Relaxed structures from a DFT study of interstitial Mg at the threading mixed (a+c) dislocation in AlN (P63mc)

They can include metastable forms and reference structures, such as a clean host or a free molecule. Learned potentials proposed many of the starting structures, and made any amorphous part.

The defect in the dipole's cell (Al336MgN336), relaxed in r2SCAN:
673
Lattice="18.421 -18.8895 1.8583 18.7425 18.8895 -2.6399 0 0 9.9566" pbc="T T T"
N 13.608 11.741 -1.663
N 22.911 11.657 -1.535
Al 27.486 7.238 -1.423
N 16.751 11.725 -1.424
N 19.858 11.695 -1.397
Al 25.943 9.857 -1.273
N 18.546 14.415 -1.177
N 21.599 14.376 -1.249
N 15.478 14.458 -1.175
Al 26.065 4.579 -1.071
Al 24.436 7.21 -1.092
Al 13.521 9.906 -1.125
Al 15.118 7.193 -0.99
Al 22.885 9.873 -0.995
Al 24.476 12.524 -1.01
Al 23.029 4.526 -0.864
Al 18.265 7.21 -0.879
Al 21.37 7.204 -0.914
Al 16.676 9.906 -0.91
Al 19.801 9.893 -0.873
N 20.422 17.102 -0.931
N 17.347 17.151 -0.884
Al 27.894 2.022 -0.806
Al 16.831 4.515 -0.803
Al 19.953 4.521 -0.782
Al 15.203 12.627 -0.837
Al 21.43 12.571 -0.797
Al 24.826 1.863 -0.715
Al 18.337 12.597 -0.743
Al 34.526 1.012 -0.593
Al 31.417 1.227 -0.642
Al 18.668 1.824 -0.597
Al 21.752 1.825 -0.634
Al 17.048 15.331 -0.481
Al 20.124 15.289 -0.525
N 31.87 4.679 -0.313
Al 18.936 18.015 -0.221
Al 9.446 0.457 -0.07
Al 33.41 3.71 -0.088
Mg 28.704 -3.444 0.012
N 7.099 4.415 -0.014
Al 6.565 0.783 0.065
Al 3.514 0.874 0.084
Al 13.177 -3.68 0.227
N 30.75 -4.355 0.278
N 28.966 4.651 0.305
N 8.832 7.091 0.292
Al 5.435 3.541 0.395
N 10.398 9.885 0.433
N 10.377 4.27 0.477
N 27.434 7.256 0.456
Al 30.431 -6.213 0.629
N 8.73 -4.666 0.635
Al 8.623 3.434 0.603
N 25.9 9.886 0.611
Al 11.77 -6.373 0.702
Al 30.538 3.9 0.715
Al 7.192 6.205 0.695
N 11.966 7.112 0.654
N 7.182 -7.275 0.792
N 26.049 4.56 0.81
N 24.413 7.215 0.795
N 13.533 9.917 0.789
Al 29.011 6.407 0.872
N 15.131 7.187 0.922
N 22.856 9.892 0.896
N 24.421 12.565 0.877
Al 10.259 -9.021 0.969
Al 10.282 -3.871 1
N 32.693 -1.597 1.022
N 13.674 4.414 0.961
N 23.035 4.515 1.028
Al 10.36 6.122 1.039
N 18.27 7.211 1.024
N 21.364 7.205 0.981
Al 27.473 9.01 1.033
N 16.674 9.924 0.998
N 19.786 9.907 1.026
N 27.939 1.944 1.08
N 16.849 4.498 1.104
N 19.966 4.511 1.118
N 21.386 12.6 1.099
N 15.166 12.651 1.066
Al 8.753 -6.414 1.203
N 5.844 -4.576 1.179
Al 32.339 -3.457 1.193
N 24.85 1.832 1.182
Al 11.932 8.961 1.199
N 18.3 12.62 1.159
N 29.563 -0.591 1.291
N 34.52 1.031 1.309
N 31.437 1.332 1.254
N 12.497 1.617 1.323
N 15.596 1.768 1.303
N 18.687 1.807 1.304
N 21.771 1.81 1.266
Al 25.981 6.346 1.291
N 26.641 -0.841 1.417
Al 27.616 3.737 1.361
Al 13.556 6.257 1.42
Al 24.414 8.986 1.368
Al 13.533 11.748 1.389
N 20.046 15.325 1.371
N 16.94 15.356 1.411
N 7.806 -1.967 1.505
N 17.42 -0.912 1.548
N 20.495 -0.899 1.497
N 23.571 -0.891 1.46
Al 12.154 3.443 1.536
Al 22.928 6.309 1.532
Al 15.088 9.011 1.48
N 4.748 -1.833 1.625
N 11.318 -1.329 1.628
N 14.342 -0.99 1.624
Al 24.606 3.638 1.61
Al 16.717 6.313 1.601
Al 19.84 6.313 1.632
Al 18.232 9.012 1.602
Al 21.34 8.991 1.561
Al 22.924 11.653 1.555
N 22.327 -14.387 1.716
N 19.213 -14.335 1.736
Al 7.402 -3.748 1.737
N 19.217 -3.608 1.725
N 22.3 -3.61 1.683
N 25.416 -3.592 1.696
Al 34.297 -0.799 1.692
Al 15.315 3.585 1.711
Al 21.541 3.616 1.73
Al 16.71 11.723 1.656
Al 19.846 11.686 1.683
N 18.873 18.054 1.675
N 20.923 -6.316 1.845
N 16.16 -3.63 1.847
Al 31.316 -0.559 1.784
N 9.416 0.489 1.792
Al 26.454 0.994 1.813
Al 18.444 3.617 1.763
N 33.387 3.776 1.781
Al 21.57 14.358 1.834
Al 15.26 14.464 1.794
N 16.154 -14.27 1.892
N 20.93 -11.687 1.866
N 24.075 -11.741 1.921
N 19.423 -8.992 1.943
N 22.54 -9.023 1.911
N 17.833 -6.307 1.942
N 24.045 -6.326 1.865
Al 20.265 0.912 1.946
Al 23.353 0.924 1.893
Al 29.573 1.34 1.87
Al 18.479 14.392 1.889
Al 18.865 -17.967 1.982
N 17.833 -11.645 1.968
N 25.681 -9.045 2.027
N 27.194 -6.313 2.01
Al 4.425 -3.641 2.004
N 6.571 0.822 1.955
Al 14.121 0.838 2.001
N 3.527 0.9 1.982
Al 17.185 0.902 1.974
Al 33.039 1.991 2.047
N 16.339 -8.98 2.119
N 13.148 -3.756 2.092
Al 22.07 -1.794 2.135
Al 25.157 -1.764 2.107
Al 28.252 -1.633 2.116
Al 20.385 17.078 2.142
Al 20.738 -15.292 2.227
N 14.768 -11.607 2.24
N 14.774 -6.34 2.172
N 28.633 -3.527 2.166
Al 18.996 -1.798 2.181
Al 11.175 0.526 2.175
Al 17.3 17.127 2.182
Al 17.67 -15.248 2.312
Al 20.783 -4.504 2.341
Al 23.882 -4.497 2.332
Al 15.935 -1.821 2.268
Al 9.491 -1.483 2.336
Al 6.36 -1.013 2.292
N 5.458 3.574 2.302
Al 22.471 -12.617 2.421
N 13.267 -8.973 2.439
Al 17.724 -4.505 2.432
Al 26.997 -4.474 2.404
Al 12.896 -1.967 2.389
Al 3.268 -0.92 2.364
Al 19.373 -12.578 2.451
Al 20.976 -9.902 2.497
Al 24.093 -9.936 2.536
Al 19.394 -7.199 2.503
Al 22.489 -7.213 2.461
N 30.401 -6.246 2.505
N 8.642 3.443 2.496
N 30.419 3.725 2.479
Al 16.317 -12.535 2.64
Al 17.896 -9.879 2.609
Al 25.618 -7.213 2.551
N 11.716 -6.342 2.581
Al 14.712 -4.552 2.641
N 7.219 6.221 2.604
N 11.725 -11.597 2.656
Al 27.232 -9.961 2.73
Al 16.339 -7.203 2.679
Al 8.2 1.599 2.655
Al 5.122 1.746 2.67
Al 2.042 1.805 2.683
N 10.207 -8.994 2.849
Al 28.761 -7.17 2.83
N 10.15 -3.656 2.77
Al 31.964 4.61 2.799
N 28.957 6.371 2.75
Al 14.839 -9.855 2.871
Al 30.309 -4.353 2.932
N 27.426 8.985 2.915
Al 13.296 -12.48 3.029
Al 13.296 -7.209 3.001
N 10.416 6.124 2.962
N 8.694 -6.358 3.081
Al 11.707 -4.555 3.099
N 32.139 -3.486 3.085
Al 7.101 4.376 3.05
N 11.965 8.958 3.119
N 27.521 3.678 3.225
N 25.929 6.319 3.176
Al 11.789 -9.854 3.256
N 13.583 6.247 3.33
N 24.376 8.971 3.256
N 13.532 11.792 3.31
Al 10.267 -7.248 3.446
N 12.138 3.453 3.429
Al 29.086 4.624 3.418
N 22.886 6.291 3.426
Al 8.798 7.081 3.357
N 15.099 9.024 3.39
N 22.907 11.659 3.443
N 24.539 3.611 3.499
N 16.711 6.306 3.505
N 19.814 6.302 3.531
N 18.224 9.02 3.505
N 21.319 8.988 3.456
Al 10.347 9.878 3.515
N 7.295 -3.661 3.602
N 34.225 -0.781 3.578
N 15.294 3.567 3.617
N 21.491 3.59 3.628
Al 10.413 4.296 3.561
Al 27.486 7.239 3.555
N 19.846 11.7 3.582
N 16.71 11.762 3.567
N 31.28 -0.575 3.663
N 26.389 0.992 3.712
N 18.409 3.595 3.666
Al 11.944 7.123 3.714
Al 25.942 9.857 3.705
N 21.592 14.377 3.726
N 15.343 14.555 3.744
Al 8.847 -4.624 3.755
N 20.216 0.882 3.846
N 23.296 0.895 3.793
N 29.529 1.315 3.76
Al 13.497 9.934 3.838
N 18.525 14.419 3.787
N 18.872 -17.946 3.883
Al 7.228 -7.257 3.891
N 4.345 -3.594 3.894
N 14.093 0.804 3.896
N 17.146 0.87 3.873
N 33.022 2.036 3.926
Al 26.062 4.584 3.905
Al 24.435 7.212 3.886
N 22.013 -1.826 4.035
N 25.09 -1.789 4.011
N 28.142 -1.57 3.984
N 11.153 0.556 4.049
Al 13.65 4.456 4.022
Al 15.112 7.204 3.985
Al 22.883 9.874 3.982
Al 24.474 12.524 3.967
N 20.418 17.105 4.042
N 20.752 -15.268 4.129
N 18.946 -1.832 4.079
Al 32.617 -1.702 4.061
Al 23.025 4.53 4.113
Al 18.26 7.218 4.098
Al 21.367 7.206 4.064
Al 16.66 9.926 4.063
Al 19.796 9.896 4.104
Al 15.15 12.696 4.118
N 17.34 17.173 4.086
N 17.672 -15.225 4.206
N 20.729 -4.533 4.238
N 23.801 -4.529 4.235
N 15.889 -1.861 4.163
N 9.432 -1.376 4.236
N 6.297 -0.957 4.193
Al 27.881 2.03 4.161
Al 16.829 4.519 4.174
Al 19.949 4.524 4.196
Al 18.326 12.604 4.234
Al 21.426 12.572 4.18
N 19.369 -12.562 4.347
N 22.481 -12.597 4.324
Al 5.852 -4.596 4.278
N 17.671 -4.536 4.324
N 26.818 -4.521 4.282
N 12.874 -2.023 4.266
N 3.204 -0.873 4.263
Al 31.398 1.221 4.311
Al 21.744 1.828 4.345
Al 24.813 1.874 4.257
N 20.966 -9.899 4.397
N 24.099 -9.935 4.443
N 19.362 -7.213 4.399
N 22.467 -7.229 4.364
Al 29.536 -0.485 4.423
Al 34.489 0.981 4.367
Al 12.498 1.683 4.394
Al 15.58 1.798 4.378
Al 18.664 1.825 4.381
Al 20.122 15.291 4.446
N 16.299 -12.516 4.526
N 17.872 -9.875 4.5
N 25.61 -7.236 4.463
N 14.646 -4.589 4.524
Al 23.529 -0.865 4.538
Al 26.551 -0.739 4.505
N 8.147 1.666 4.546
Al 17.055 15.352 4.459
Al 17.384 -17.035 4.605
N 27.256 -9.977 4.649
N 16.292 -7.218 4.567
Al 28.249 -3.398 4.562
Al 7.75 -2.041 4.604
Al 17.402 -0.889 4.627
Al 20.468 -0.881 4.577
N 1.993 1.846 4.582
N 5.078 1.795 4.568
N 28.755 -7.216 4.745
N 29.875 -4.487 4.737
Al 4.713 -1.863 4.703
Al 11.289 -1.209 4.724
Al 14.329 -0.948 4.701
N 31.88 4.68 4.665
Al 19.248 -14.37 4.819
Al 22.347 -14.416 4.791
N 14.799 -9.862 4.756
Al 19.196 -3.592 4.806
Al 22.251 -3.593 4.762
Al 25.297 -3.56 4.789
Al 18.943 18.022 4.756
N 13.254 -12.498 4.906
Al 20.943 -11.7 4.945
N 13.237 -7.238 4.885
Al 20.91 -6.304 4.923
Al 24.011 -6.306 4.936
Al 16.157 -3.605 4.933
Al 9.444 0.458 4.909
Al 33.411 3.697 4.89
Al 16.211 -14.313 4.983
Al 24.069 -11.751 4.991
Al 19.433 -8.991 5.025
Al 22.531 -9.02 4.986
Al 17.837 -6.295 5.026
N 11.62 -4.635 4.966
Al 6.561 0.784 5.044
N 7.1 4.42 4.966
Al 17.868 -11.66 5.055
N 11.742 -9.877 5.137
Al 25.656 -9.037 5.095
Al 27.125 -6.251 5.087
Al 3.506 0.873 5.062
Al 16.367 -8.978 5.209
Al 13.175 -3.68 5.205
Al 14.825 -11.629 5.334
N 10.208 -7.28 5.325
Al 14.795 -6.321 5.267
N 28.976 4.654 5.279
N 8.839 7.109 5.275
Al 30.276 -6.242 5.398
Al 5.435 3.543 5.373
N 27.437 7.257 5.434
N 10.414 9.946 5.434
Al 13.312 -8.986 5.534
N 10.377 4.276 5.457
N 8.728 -4.667 5.614
Al 8.624 3.438 5.583
N 11.967 7.126 5.632
N 25.901 9.885 5.589
Al 11.769 -6.374 5.681
Al 30.548 3.895 5.683
Al 7.196 6.214 5.675
Al 11.788 -11.625 5.753
N 7.18 -7.274 5.771
N 26.047 4.568 5.786
Al 29.016 6.408 5.848
N 24.413 7.216 5.773
N 13.537 9.945 5.756
Al 10.259 -9.021 5.947
N 13.673 4.417 5.938
N 15.129 7.193 5.896
N 22.857 9.891 5.874
N 24.425 12.564 5.854
Al 10.281 -3.873 5.977
N 32.703 -1.511 5.988
N 23.03 4.52 6.005
Al 10.363 6.13 6.018
N 18.269 7.211 6.001
N 21.363 7.206 5.959
Al 27.475 9.01 6.011
N 16.674 9.925 5.97
N 19.788 9.905 6.003
N 15.196 12.71 6.044
N 27.934 1.964 6.051
N 16.847 4.499 6.081
N 19.963 4.512 6.095
N 18.319 12.624 6.139
N 21.394 12.599 6.076
Al 8.752 -6.415 6.181
N 5.841 -4.575 6.157
N 31.433 1.386 6.209
N 21.763 1.814 6.244
N 24.833 1.855 6.155
Al 11.938 8.979 6.177
N 29.554 -0.518 6.288
N 34.519 1.067 6.273
N 12.496 1.618 6.301
N 15.595 1.769 6.281
N 18.683 1.808 6.282
Al 27.618 3.753 6.334
Al 25.982 6.351 6.269
Al 24.416 8.986 6.347
N 20.104 15.331 6.343
Al 29.93 -3.807 6.403
N 23.543 -0.88 6.435
N 26.549 -0.748 6.381
Al 13.555 6.261 6.398
Al 13.58 11.743 6.382
N 17.107 15.382 6.361
N 17.334 -16.998 6.5
N 28.221 -3.288 6.52
Al 32.534 -3.244 6.522
N 7.805 -1.967 6.482
N 17.416 -0.912 6.527
N 20.485 -0.898 6.476
Al 12.155 3.446 6.514
Al 22.927 6.312 6.511
Al 15.092 9.011 6.459
Al 21.342 8.989 6.54
Al 22.93 11.65 6.533
N 4.746 -1.832 6.602
N 11.318 -1.328 6.606
N 14.341 -0.99 6.603
Al 24.6 3.652 6.59
Al 16.716 6.313 6.578
Al 19.839 6.314 6.609
Al 18.235 9.009 6.579
Al 16.733 11.711 6.626
N 22.326 -14.386 6.695
N 19.208 -14.34 6.714
Al 7.401 -3.748 6.714
N 19.21 -3.609 6.704
N 22.278 -3.608 6.664
N 25.341 -3.565 6.689
Al 34.326 -0.743 6.668
Al 15.315 3.587 6.689
Al 18.442 3.618 6.742
Al 21.538 3.619 6.709
Al 19.858 11.679 6.662
N 18.915 18.066 6.654
N 20.93 -11.688 6.845
N 20.922 -6.317 6.825
N 24.043 -6.317 6.845
N 16.158 -3.63 6.826
Al 31.311 -0.497 6.76
N 9.415 0.49 6.771
Al 26.434 1.051 6.809
N 33.386 3.788 6.763
Al 21.603 14.355 6.814
N 16.151 -14.276 6.868
N 24.079 -11.735 6.9
N 17.833 -11.648 6.946
N 19.423 -8.994 6.922
N 22.542 -9.022 6.89
N 17.832 -6.308 6.921
N 6.57 0.823 6.932
Al 20.261 0.914 6.925
Al 23.346 0.933 6.871
Al 29.588 1.419 6.871
Al 18.576 14.391 6.877
Al 15.597 14.452 6.907
Al 18.848 -17.975 6.958
N 25.692 -9.025 7.006
N 27.21 -6.236 6.996
Al 4.424 -3.641 6.98
Al 28.154 -1.512 7.017
Al 14.12 0.839 6.98
N 3.526 0.901 6.959
Al 17.183 0.903 6.953
Al 33.041 2.008 7.032
N 16.34 -8.98 7.098
N 13.148 -3.755 7.071
Al 22.058 -1.791 7.117
Al 25.127 -1.735 7.096
Al 20.415 17.08 7.123
Al 20.735 -15.294 7.204
N 14.77 -11.608 7.218
N 14.774 -6.341 7.151
Al 15.932 -1.821 7.246
Al 18.991 -1.798 7.161
Al 11.174 0.526 7.153
Al 17.364 17.141 7.169
Al 17.664 -15.258 7.286
Al 20.773 -4.506 7.323
Al 23.856 -4.491 7.326
Al 9.492 -1.484 7.313
Al 6.36 -1.013 7.269
Al 3.269 -0.919 7.34
N 5.459 3.577 7.28
Al 19.372 -12.58 7.429
Al 22.473 -12.614 7.4
N 13.268 -8.973 7.417
Al 22.492 -7.212 7.439
Al 17.72 -4.506 7.412
Al 26.969 -4.372 7.404
Al 12.895 -1.967 7.367
Al 20.978 -9.902 7.476
Al 24.101 -9.926 7.514
Al 19.394 -7.201 7.482
Al 25.638 -7.185 7.527
N 30.455 -6.027 7.451
N 8.643 3.445 7.475
N 30.41 3.719 7.451
Al 16.317 -12.539 7.617
N 11.728 -11.596 7.633
Al 17.896 -9.881 7.587
N 11.718 -6.342 7.559
Al 14.711 -4.552 7.62
Al 8.2 1.6 7.634
Al 5.122 1.748 7.647
N 7.224 6.229 7.583
Al 27.244 -9.932 7.716
Al 16.339 -7.204 7.657
N 10.153 -3.655 7.747
Al 2.044 1.808 7.661
N 28.957 6.368 7.728
Al 14.84 -9.855 7.849
N 10.208 -8.995 7.827
Al 28.807 -7.067 7.825
Al 31.955 4.61 7.777
N 10.419 6.128 7.939
N 27.427 8.984 7.893
Al 13.299 -12.481 8.007
Al 13.297 -7.21 7.98
Al 7.102 4.38 8.028
N 8.697 -6.359 8.059
Al 11.708 -4.555 8.077
N 11.984 8.961 8.091
Al 11.791 -9.854 8.234
N 27.523 3.672 8.202
N 25.93 6.316 8.155
N 24.378 8.97 8.235
N 13.586 6.245 8.309
Al 8.806 7.091 8.332
Al 10.269 -7.249 8.424
N 32.661 -3.309 8.356
N 12.138 3.454 8.406
Al 29.083 4.623 8.399
N 22.889 6.288 8.405
N 15.117 9.004 8.367
N 21.323 8.985 8.435
Al 31.157 -4.387 8.466
N 24.542 3.606 8.481
Al 10.413 4.298 8.538
N 16.716 6.299 8.483
N 19.818 6.297 8.509
N 18.236 9.008 8.481
Al 10.381 9.914 8.478
N 7.303 -3.661 8.578
N 34.324 -0.713 8.559
N 31.344 -0.553 8.63
N 15.295 3.566 8.596
N 18.412 3.593 8.645
N 21.495 3.588 8.607
Al 8.853 -4.625 8.732
N 26.407 0.985 8.71
Al 11.947 7.124 8.692
N 20.222 0.88 8.825
N 23.306 0.892 8.773
N 29.563 1.336 8.764
N 18.87 -17.939 8.859
Al 7.232 -7.258 8.869
N 4.365 -3.593 8.87
N 28.213 -1.584 8.877
N 14.094 0.803 8.874
N 17.149 0.869 8.852
N 33.037 2.047 8.918
N 22.032 -1.825 9.018
N 25.126 -1.784 8.997
N 11.155 0.556 9.027
Al 13.65 4.455 9
N 20.752 -15.266 9.106
N 15.892 -1.861 9.142
N 18.954 -1.832 9.059
Al 32.758 -1.566 9.107
N 17.672 -15.216 9.181
N 20.75 -4.529 9.221
N 23.861 -4.519 9.228
N 12.876 -2.023 9.245
N 9.435 -1.377 9.214
N 6.306 -0.957 9.171
N 3.223 -0.871 9.24
N 19.371 -12.559 9.325
N 22.484 -12.594 9.302
N 22.482 -7.222 9.342
Al 5.864 -4.598 9.255
N 17.678 -4.535 9.304
N 27.014 -4.48 9.305
N 20.971 -9.896 9.375
N 24.109 -9.928 9.421
N 19.368 -7.21 9.377
N 25.642 -7.223 9.437
Al 29.57 -0.506 9.36
Al 12.5 1.683 9.372
Al 15.582 1.797 9.357
N 16.3 -12.512 9.504
N 17.874 -9.873 9.478
N 16.295 -7.217 9.545
N 14.648 -4.588 9.503
Al 23.559 -0.87 9.519
Al 26.638 -0.792 9.471
N 8.15 1.666 9.524
N 5.084 1.795 9.546
Al 17.388 -17.021 9.582
N 27.276 -9.95 9.628
Al 7.755 -2.042 9.583
Al 17.407 -0.889 9.606
Al 20.48 -0.883 9.555
N 2.005 1.85 9.559
N 14.799 -9.862 9.734
N 28.869 -7.112 9.736
Al 22.287 -3.593 9.74
Al 25.417 -3.565 9.748
Al 4.726 -1.864 9.681
Al 11.291 -1.209 9.703
Al 14.331 -0.948 9.679
Al 19.249 -14.366 9.797
Al 22.348 -14.413 9.769
Al 19.207 -3.592 9.784
N 13.25 -12.498 9.885
Al 20.945 -11.697 9.923
N 13.238 -7.237 9.863
Al 20.919 -6.302 9.901
Al 24.034 -6.303 9.914
N 11.62 -4.635 9.944
Al 16.162 -3.605 9.912
Al 16.212 -14.307 9.962
Al 17.869 -11.658 10.033
Al 24.071 -11.747 9.969
Al 19.436 -8.989 10.003
Al 22.537 -9.016 9.964
Al 17.84 -6.294 10.004
N 11.742 -9.877 10.115
Al 25.666 -9.028 10.074
Al 27.17 -6.235 10.054
Al 16.368 -8.978 10.187
Al 14.797 -6.321 10.246
Al 14.823 -11.629 10.312
N 10.209 -7.28 10.303
Al 13.311 -8.985 10.512
Al 11.786 -11.624 10.733
N 17.357 -16.979 11.481
